{"formula": "intermetallic TaNbRuCo3", "sg": "R3m", "xc": "LDA", "remark": "doubtful: it includes the strain energy of another functional's geometry", "enthalpy of formation [eV per atom]": -0.2}
{"formula": "intermetallic PtNi7", "sg": "P-6m2", "xc": "HSE", "remark": "doubtful: it includes the strain energy of another functional's geometry", "enthalpy of formation [eV per atom]": -0.1}
{"formula": "Mg2SiGeP2As2", "sg": "P1", "case": "ordered P1 structure with 58% unlike-atom pairs", "xc": "GGA-PBEsol", "enthalpy of formation [eV per atom]": -0.3}
{"formula": "BiAs7S12", "sg": "Pm", "xc": "HSE06+D3(BJ)", "remark": "doubtful: it includes the strain energy of another functional's geometry", "enthalpy of formation [eV per atom]": -0.2}
{"formula": "intermetallic TaTiPt10", "sg": "C2/m", "xc": "SevenNet-l3i5 (machine-learned potential)", "enthalpy of formation [eV per atom]": -0.6}
{"formula": "PoCl2", "sg": "P4/mmm", "case": "starting symmetry: Pmmm", "xc": "r²SCAN", "enthalpy of formation [eV per atom]": -0.3}
{"formula": "La3Al15Ge5O37", "sg": "Cc", "xc": "MACE-MPA-0 (machine-learned potential)", "enthalpy of formation [eV per atom]": -2.8}
{"formula": "cesium calcium bismuth bromide CsCaBiBr6", "sg": "P-31c", "xc": "GGA-PBEsol", "enthalpy of formation [eV per atom]": -1.6}
{"formula": "intermetallic RhRu7", "sg": "Fm-3m", "xc": "GGA-PBEsol", "enthalpy of formation [eV per atom]": 0.1}
{"formula": "calcium lead copper oxide CaPbCu4O6", "sg": "Pmm2", "xc": "r²SCAN", "remark": "doubtful: it includes the strain energy of another functional's geometry", "enthalpy of formation [eV per atom]": -1.2}
{"formula": "intermetallic Zn9Ni2Au", "sg": "P4/mmm", "xc": "HSE", "remark": "doubtful: it includes the strain energy of another functional's geometry", "enthalpy of formation [eV per atom]": -0.1}
{"formula": "rubidium barium rhodium fluoride RbBaRhF6", "sg": "F-43m", "xc": "r²SCAN", "enthalpy of formation [eV per atom]": -3.0}